Simulation summary

## Cd4Mg2STe5 in P3m1
r2SCAN meta-GGA results
hole effective mass m_h* harmonically averaged over directions: 0.322 m_e

## TiO₂ in #12
r2SCAN meta-GGA results
Ti-site bond length averaged over the 6 nearest neighbours: 1.956 Å

## RhIrCu₆ in #123
r2SCAN meta-GGA results
remark: doubtful
DOS within ~0.2 eV of E_F: 0.744 states/eV per atom

## LaCuAuGe₂ in #119
GGA-PBEsol results
incompressibility: 106 GPa